We ran optB88-vdW//rev-vdW-DF2 on the splitting of surface-bound CH3Cl into surface-bound CH3 and one chlorine adatom on the molybdenum/silicon-terminated (110) face of tetragonal MoSi2 (remark: not checked against measurements) and found that its ΔE_rxn (species adsorbed separately) is -1.18 eV.
We ran ωB97M-V//r2SCAN+rVV10 on the etch step (*GeH)(*Si)2Si(OH) + HBr(g) → (*Si)2SiBr(OH) + *GeH2 (HBr breaking the Si-Ge dimer bond) on Si0.5Ge0.5(100): OH on each dimer Si, H on each dimer Ge, on alternate sides of the row (site Si initially bonded to O (1.66 Å), Si (2.35 Å), Si (2.37 Å) and Ge (2.47 Å), 1.22 nm² cell) (remark: not checked against measurements; one random arrangement of the alloy) and found that its energy of the product relative to the separated reactants is -1.21 eV.
We ran rev-vdW-DF2 on the reaction H2* → 2 H* on Ru(0001) precovered with 2.9 PF3 per nm² (1.02 nm² cell) (remark: not checked against measurements) and found that its ΔE_rxn (species adsorbed separately) is -0.64 eV.
When the reaction SiHI3* → SiHI2* + I* on Si-terminated HfSi(210) (axes b < c < a) is calculated with rev-vdW-DF2 (remark: not checked against measurements; an adsorbate has partly split), the ΔE_rxn (species adsorbed separately) is -0.89 eV.